With HSE06@PBE, we obtain for HfSiC₂ (space group R3m) a computed smallest direct gap of 2.111 eV.
With GW (G0W0@PBEsol), we obtain for LiF (space group Fm-3m) a computed smallest direct gap of 13.56 eV. When it is measured, the band gap is 13.6 eV (direct, at zone centre).
With GGA-PBEsol, we obtain for cubic perovskite sodium zinc fluoride a computed smallest direct gap of 5.369 eV.
With GLLB-SC, we obtain for ilmenite magnesium metastannate a computed smallest direct gap of 5.472 eV.
Calculations on carbon (space group Fd3̄m) (+1% biaxial strain parallel to (001)) with GGA-PBEsol yield a computed smallest direct gap of 5.290 eV. Experimentally, unstrained C (diamond, Fd-3m) has a smallest direct gap of 7.3 eV (298 K).
Calculations on wurtzite magnesium selenide with GW (G0W0@PBE) yield a computed smallest direct gap of 4.076 eV. Experiment gives MgSe (zinc blende, F-43m) a band gap of 4.05 eV (300 K).
Calculations on wurtzite AlN (space group P63mc) (+0.5% biaxial strain in the (0001) plane) with PBE+D4 yield a computed smallest direct gap of 4.150 eV. As measured, unstrained AlN (2H, P63mc) has a band gap of 6.2 eV (direct).
Calculations on hexagonal gallium nitride (-2.25% biaxial strain parallel to (0001)) with GW (G0W0@PBE) yield a computed smallest direct gap of 3.227 eV. Experimentally, unstrained GaN (hexagonal, P63mc) has a band gap of 3.45 eV.